Simulation summary

[r2SCAN+SOC] ordered SrMg0.5Zn0.5 in No. 160: formation energy = -0.1 eV atom⁻¹
[HSE] NaTl2TaO4 in No. 8: formation energy = -1.9 eV atom⁻¹